Calculated properties

formula & symmetry & theory & result \\
\hline
YCu$_2$Sn$_2$ & C2/m, #12 & r²SCAN & partial DOS of Y 4d states at E$_F$ per eV and Y atom 0.43; partial DOS of Cu 3d states at E$_F$ per eV and Cu atom 0.054; partial DOS of Sn 5s states at E$_F$ per eV and Sn atom 0.027; partial DOS of Sn 5p states at E$_F$ per eV and Sn atom 0.20 \\
Fe6Ga & R-3m & r²SCAN & partial DOS of Fe 3d states at E$_F$ per eV and Fe atom 0.40; partial DOS of Ga 4s states at E$_F$ per eV and Ga atom 0.044; partial DOS of Ga 4p states at E$_F$ per eV and Ga atom 0.23 \\
MgZr2Rh5B2 & P4/mbm & r²SCAN & partial DOS of Zr 4d states at E$_F$ per eV and Zr atom 0.61; partial DOS of Rh 4d states at E$_F$ per eV and Rh atom 0.27; partial DOS of B 2p states at E$_F$ per eV and B atom 0.12 \\
Mg$_3$Zn$_2$Ga & Cmmm, #65 & r²SCAN & partial DOS of Zn 3d states at E$_F$ per eV and Zn atom 0.005; partial DOS of Ga 4s states at E$_F$ per eV and Ga atom 0.082; partial DOS of Ga 4p states at E$_F$ per eV and Ga atom 0.52 \\